Calculated properties

Task: estimate the DFT (r2SCAN) result for Ta<sub>2</sub>Co<sub>5</sub>Ni (Amm2).
Answer: atomic volume 11.8 Å3/atom